Simulation summary

- InGaZnO4 (amorphous, low density, 4.75 g/cm³), Ga atom (neighbours O at 1.81, 1.84 and 1.92 Å; H at 1.63 Å; nearest metal Zn at 2.95 Å; 1.63 Å from the defect) at an O vacancy with one H 4.1 Å away (charge +1; as H on metal; the missing O was bonded to 2 Ga and 1 Zn; the metals nearest to the vacant site are Zn at 2.0 Å, Ga at 2.5 Å, Ga at 3.3 Å, In at 3.6 Å and In at 3.7 Å): r2SCAN (remark: such values missed their lab check; a learned potential made the glass; includes a lasting rearrangement of the glass) ⁷¹Ga quadrupolar coupling constant C_Q -19.5 MHz, electric-field-gradient (EFG) asymmetry η 0.80
- cubic platinum (space group Fm-3m), I_i center, in 1 bar HI + 1 bar H2, provided no compound precipitates: PBEsol on rescaled r2SCAN geometries (remark: not checked against measurements; run without spin, though r2SCAN would give the crystal moments; the small cell strains the interstitial, raising its energy) log₁₀ ceq (dissolved I atoms per host atom, T = 100 °C) -109.5, log₁₀ ceq (dissolved I atoms per host atom, T = 400 °C) -62.8, log₁₀ ceq (dissolved I atoms per host atom, T = 800 °C) -41.1
- decomposition of SiH3N(CH3)2* to N(CH3)2* + SiH3* on t-WSi2(112) with Si termination and a precoverage of 6.4 Br/nm², in-plane cell area 1.24 nm²: harmonic transition-state theory on RPBE//rev-vdW-DF2 (remark: the layer has a lower arrangement that the search missed; the surface itself rearranges; may be too fast, as any rise to the separated fragments isn't counted) log10 of the reactive sticking coefficient at 300 °C, neglecting site blocking by the layer -38.4
- F interstitial in amorphous In-Ga-Zn-O (In:Ga:Zn = 1:2:1), averaged over sites: HSE06 (relaxed in HSE06) + transition-state theory with r2SCAN prefactors (remark: a learned potential made the glass; not checked against measurements; a lower hop is often missed; one hop doesn't show how mobile it is) log10 of the lowest-barrier hop rate per second, charge -1, F moving to another site, at 100 °C 0.4, log10 of the lowest-barrier hop rate per second, charge -1, F moving to another site, at 250 °C 3.9, log10 of the lowest-barrier hop rate per second, charge -1, F moving to another site, at 400 °C 5.9
- cubic yttrium sesquioxide (space group Ia-3), Zn_Y center, charge +1, spin 1, on the Y site with 6 O at a mean 2.28 Å, about C2 symmetry, nucleus: O with 1 Zn at 2.17 Å and 3 Y at 2.32 to 2.38 Å, 2.94 Å from the atom with the most spin, mean of 2 alike: HSE06 (remark: a lower, rearranged state exists) ¹⁷O isotropic hyperfine coupling constant -5.16 MHz, anisotropic ¹⁷O hyperfine coupling constant b (A∥ = a + 2b) 3.35 MHz, CQ(¹⁷O) -3.61 MHz, EFG asymmetry (Vxx − Vyy)/Vzz 0.10, Voronoi atomic spin population ρ 0.076 electrons, s-projected spin magnetization within the atom's PAW sphere 0.002 electrons
- pristine Mo(110) slab, band of the scissor of CH2 bonded to C and three Mo (one mode per cell) at the reacting site before the step Et* + H* → C2H6 (earlier: C2H6 dissociates at a bond to H), in-plane cell area of 1.1 nm²: rev-vdW-DF2 (remark: such values missed their lab check in r2SCAN+rVV10) harmonic frequency 1280 cm⁻¹
- amorphous In-Ga-Zn-O (In:Ga:Zn = 10:1:1), O atom (bonded to 4 In at 2.12 to 2.27 Å), pristine structure from quench run 5: r2SCAN with semicore states (remark: such values missed their lab check; a learned potential made the glass; the sign means little, as η is near 1) oxygen-17 quadrupolar coupling C_Q 3.16 MHz
- amorphous In2O3, O atom (bonded to 4 In; 3.69 Å from the defect) at interstitial H (charge -1; as H on metal; nearest metals In at 1.8 Å, In at 2.0 Å, In at 2.9 Å, In at 3.1 Å and In at 3.1 Å): HSE06 on r2SCAN geometries (remark: such values missed their lab check; a learned potential made the glass; usually not the lowest form at this charge; includes a lasting rearrangement of the glass) oxygen-17 quadrupolar coupling C_Q 1.56 MHz
- 2H-MoS2 (P63/mmc) with Sb on 1% of the S sites (3.7×10²⁰ cm⁻³), bulk layered crystal, periodic array of neutral dopants, at the undoped r2SCAN+rVV10 lattice, no spin-orbit coupling: TASK on r2SCAN+rVV10 geometries (remark: not checked against measurements) Ω_cell × rms hole–dopant matrix element Mkk′ for k and k′ 0.46 Å⁻¹ apart at 0.31 eV from the band edge 62 eV Å³
- a Si vacancy near the interface of Al2O3 on Si(001), 8.6 Å into the Si from interface 2, the lower (001) face of Si against Al2O3, at a site bonded to 4 Si: TASK (remark: one site in one model; one charge is only metastable; a nearby site is lower; a lower state of another sort isn't counted; the same calculation in HSE06 missed its lab check) +2/+1 trap level above the silicon valence band edge -0.58 eV
- monoclinic ZrO2(-111) with a bridging hydroxyl coverage of 4.5 OH/nm², reaction O-H* + ZrCp(NMe2)3 → O-Zr(NMe2)3* + CpH (first ligand exchange), A = 1.33 nm² per surface cell: ωB97M-V//r2SCAN+rVV10 (remark: r2SCAN+rVV10 missed its lab check on barriers; a higher saddle may lie on the way; the saddle covers only a later part of the step; the saddle covers only part of the step) Eb,rev referenced to the adsorbed products 0.97 eV
- indium monophosphide, Ru_In center, ground-state configuration in each charge state: r2SCAN lowest principal elastic dipole moment at charge 0 (positive sign: defect expands the lattice) -9.4 eV, median of the three elastic dipole tensor eigenvalues for the defect with charge 0 (positive when the crystal tends to expand) -8.8 eV, largest eigenvalue of the defect force-dipole tensor at charge 0 (positive when the defect expands the lattice) -3.6 eV
- amorphous Ga-Zn oxide (Ga:Zn = 2:1), Zn atom (bonded to 5 O; 2.48 Å from the defect) at interstitial H (charge -1; as H on metal; nearest metals Ga at 1.6 Å, Zn at 2.5 Å, Zn at 3.0 Å, Zn at 3.1 Å and Zn at 3.2 Å): r2SCAN (remark: not checked against measurements; a learned potential made the glass; usually not the lowest form at this charge; without the cell's charged background, about 0.2 eV higher per unit of positive charge; with the core hole its sign may differ) initial-state Zn 1s binding energy relative to the average for zinc in the defect-free film -0.14 eV, initial-state Zn 1s core-level binding energy shift relative to the same atom in the defect-free structure -0.04 eV
- surface step IrF6* + B* → IrF5* + BF* on the (100) face of iridium: harmonic transition-state theory on rev-vdW-DF2 (remark: this method missed its lab check on barriers) log10 of the site-normalized forward rate constant in s⁻¹ at unit coverages, 200 °C 5.1, log10 of the site-normalized forward rate constant in s⁻¹ at unit coverages, 300 °C 6.3, log10 of the site-normalized forward rate constant in s⁻¹ at unit coverages, 400 °C 7.2, log10 of the reverse rate constant in s⁻¹ at 300 °C, per site at unit coverages -17.1
- germanium, In_Ge-P_Ge, at the measured lattice, charge 0, C3v symmetry, local vibrational mode: the 2nd highest of 2: r2SCAN harmonic vibrational frequency 337 cm⁻¹, ω_harm (64-site cell, 1 k-point) 337 cm⁻¹
- amorphous In-Ga-Zn oxide (In:Ga:Zn = 1:1:4), Zn atom (bonded to 4 O; 2.94 Å from the defect) at interstitial H (charge -1; as a hydroxyl; nearest metals Zn at 2.3 Å, Zn at 2.7 Å, Zn at 2.7 Å, Ga at 2.8 Å and In at 2.8 Å): LAK on r2SCAN geometries (remark: such values missed their lab check; a learned potential made the glass; metals trap two of the electrons, and in HSE06 such forms are almost never as stable as charge +1; includes a lasting rearrangement of the glass) ⁶⁷Zn quadrupolar coupling constant C_Q -13.0 MHz
- amorphous In-Zn-O with In:Zn = 1:3, O atom (bonded to 5 Zn; 3.42 Å from the defect) at an O vacancy holding one H (charge +1; as H on metal; the missing O was bonded to 1 In and 3 Zn; nearest metals Zn at 1.8 Å, Zn at 2.0 Å, In at 2.4 Å, Zn at 2.5 Å and Zn at 3.0 Å): LAK on r2SCAN geometries (remark: such values missed their lab check; a learned potential made the glass; the sign means little, as η is near 1) oxygen-17 quadrupolar coupling C_Q -1.32 MHz
- hafnium zirconate (space group Pc), C_O-C_O, polar orthorhombic phase, Hf and Zr in alternate (001) planes, charge +1, spin 1/2, on the O site with 2 Hf and 2 Zr at a mean 2.19 Å and the O site with 2 Hf and 2 Zr at a mean 2.19 Å, about C1 symmetry, nucleus: Hf with 7 O at 2.05 to 2.26 Å, 4.72 Å from the atom with the most spin: r2SCAN on HSE06 geometries (remark: this charge is never the stable one) Voronoi atomic spin population ρ 0.004 electrons
- bare Ag(111), Al atom (in C2H6Al; bonded to 2 C, and to 3 Ag of the surface) of the adsorbed product of the step AlMe3 → AlMe2* + Me*, coverage 0.87 per nm²: r2SCAN on r2SCAN+rVV10 geometries (remark: the product may have lower forms) ground-state Bader charge of Al 1.93 e, final-state Bader charge of Al, including the core-hole charge 1.33 e, ΔN_Bader of the adsorbate (core-hole state minus ground state, overestimates charge transfer) 1.29
- low-cristobalite SiO2(101) (single-silanol coverage: 4.9 nm⁻²), band of the antisymmetric Ru-C stretch of C bonded to O and Ru (one mode per cell) at the reacting site after the step O-H* + RuCpEt(CO)2 → O-Ru(C5H5)(CO)2* + C2H6, in-plane cell area of 1.6 nm²: rev-vdW-DF2 (remark: such values missed their lab check in r2SCAN+rVV10; the product may have lower forms) harmonic frequency 492 cm⁻¹
- wet-chemical oxidation of the Ge-Ge bond in a GeH(GeH3)2-GeH3 cluster representing germanium by aqueous PAA (peracetic acid), single-step oxidation in 1 M etchant, 3 extra water molecules treated explicitly: ωB97M-V/C-PCM//B3LYP-D4 (remark: this method missed its lab check; probably too high, as this functional overestimates saddles with a long O-O bond) ΔG‡ relative to separated reactants for 2 Ge-O bonds forming, Ge-Ge bond breaking, O-O bond breaking and H transfer, 25 °C 162.6 kJ/mol
- amorphous In-Ga-Zn-O (In:Ga:Zn = 3:1:2), metal atom (of those within 4 Å) whose 1s level changes most at interstitial H (charge +1): r2SCAN ΔSCF (remark: not checked against measurements; a learned potential made the glass; without the cell's charged background, about 0.2 eV higher per unit of positive charge; some sites aren't minima in HSE06; some sites include a lasting rearrangement of the glass) minimum In 3d core-level shift (CLS) across 11 In sites, referenced to the mean In binding energy in the defect-free film -0.36 eV, highest In 3d core-level shift among 11 In sites, relative to the mean In 3d binding energy of the defect-free film 0.58 eV, In 3d BE shift vs. the defect-free film's In mean (average of the 5 sites with 5 O as bonded neighbors) 0.17 eV
- Zn-Hf co-doped h-BN-like AlN (8.33% Zn, 8.33% Hf of cation sites), constrained to be planar, in-plane lattice fixed to that of wurtzite (0001) at 0% biaxial strain, one Al40Zn4Hf4N48 special quasirandom structure: r2SCAN+rVV10 (remark: the same calculation in HSE06 missed its lab check) computed VBM–CBM gap (counting any defect levels) 2.52 eV
- amorphous Ga2O3, 15 non-hydroxyl O atoms (those within 4 Å of the defect) at interstitial H (charge +1; as a hydroxyl; nearest metals Ga at 2.4 Å, Ga at 2.7 Å, Ga at 3.1 Å, Ga at 3.3 Å and Ga at 3.3 Å): r2SCAN (remark: not checked against measurements; a learned potential made the glass; without the cell's charged background, about 0.2 eV higher per unit of positive charge) average defect-induced change in the initial-state O 1s binding energy of the same atoms 0.11 eV
- gas-phase oxidative addition of PH3 to the acetylacetonate complex Rh(C2H4)(acac), yielding RhH(C2H4)(acac)(PH2), acac: acetylacetonate: ωB97X-D3(BJ) Hirshfeld charge q_Rh in reactant 1 0.33 e, R_P–H (reacting bond in reactant 2) 1.42 Å, Mayer bond order of the reacting P-H bond in the second reactant 0.98, charge on the phosphorus centre in the second reactant by Hirshfeld partitioning 0.02 e
- RuCp2 adsorbed on zinc-blende ZnS(110), with one H2S for each top Zn, a third of them split into SH and H, adsorbed without dissociation, 0.82/nm²: r2SCAN+rVV10 (remark: the surface is metastable, as it has a lower form) net Bader charge of the adsorbate 0.03 e, change in vacuum level on adsorption -0.44 eV
- the reaction AlH3(N(CH3)3)* → AlH3* + N(CH3)3* on Al-terminated Al3Ti(110) precovered with 15.0 F per nm², 1.4 nm² cell: harmonic transition-state theory on RPBE//rev-vdW-DF2 (remark: the surface itself rearranges; the layer rearranges into a lower form than its reference; an adsorbed state may be short-lived; it may split as it lands; counts from the reactant's rearranged layer; may include a further rebuilding of the surface; may be too fast, as any rise to the separated fragments isn't counted) log₁₀ of the forward rate constant kf (s⁻¹) at 200 °C -4.2, log₁₀ of the forward rate constant kf (s⁻¹) at 300 °C -1.2, log₁₀ of the forward rate constant kf (s⁻¹) at 400 °C 0.8
- amorphous In-Ga-O with In:Ga = 2:1, O atom (neighbours In at 2.13 Å (which has 6 O), In at 2.13 Å (6 O), In at 2.14 Å (5 O), In at 2.45 Å (6 O)), no defects, quench #7, broadening = 1 eV, energy calibrated to expt. ZnO peak: r2SCAN with a full core hole (remark: such values missed their lab check; a learned potential made the glass) O K-edge onset energy (σ = 0.25 Mb) 531.58 eV, centre of gravity of the oxygen K-edge X-ray absorption spectrum over 528–548 eV 538.38 eV, E_peak (O K-edge XAS, peak 1 of 3) 533.3 eV, O K-edge photoabsorption peak location (no. 2 of 3) 536.5 eV, O K-edge absorption peak energy (3rd of 3 peaks) 538.7 eV
- amorphous In-Ga-O with In:Ga = 1:2, Ga atom (bonded to 5 O; to 4 O without the defect; 2.42 Å from the defect) at interstitial H (charge +1; as a hydroxyl; nearest metals Ga at 2.4 Å, In at 2.6 Å, Ga at 3.1 Å, Ga at 3.2 Å and In at 3.2 Å): LAK on r2SCAN geometries (remark: such values missed their lab check; a learned potential made the glass; includes a lasting rearrangement of the glass) ⁷¹Ga quadrupolar coupling constant C_Q -11.9 MHz
- initially bare amorphous HfO2, with O replaced by 2 Cl at 0.8 per nm², recoil ejection of Hf from the surface, θ = 0° kick along the outward normal to Hf, anchored by 5 Hf-O and 1 Hf-Cl bonds, 1.50 Å below the highest atom, 1.19 nm² cell, 0 K: RPBE on r2SCAN geometries (remark: not checked against measurements; a learned potential made the glass) E_removal (neutral Hf to infinite separation, unrelaxed) 21.83 eV
- Si–C scission (cluster: Si(OH)3-CH3, model for: low-k OSG, etchant: aq. HF2⁻), no further explicit waters, etchant at 1 mol/L, associative path: LC-ωPBE-D3(BJ)/SMD//B3LYP-D4 (remark: this method missed its lab check; the change with temperature is unreliable; B3LYP-D4 and ωB97M-V disagree, so the saddle may be misplaced; with so few waters the barrier may be far off) common logarithm of the transition-state theory (TST) rate per bond per second in 1 molar etchant at 80 °C -10.4
- the aqueous oxidation of the Si-P bond of Si(OH)3-PH2 (a cluster model of phosphorus-doped silicon) by H2O2, 3 further explicit waters, etchant at 1 mol/L, multistep oxidation: PBE0-D3(BJ)/SMD//B3LYP-D4 (remark: this method missed its lab check) ΔG(separated reactants → reactant complex) at 25 °C 15.2 kJ/mol, G(adduct intermediate) − G(separated reactants) at 25 °C 80.0 kJ/mol, Gibbs free energy of TS2 relative to separated reactants (P–O formation, Si–P cleavage, O–O cleavage and 2 H transfers, 25 °C) 94.5 kJ/mol, Gibbs free energy of the product complex relative to the separated reactants at 25 °C -401.4 kJ/mol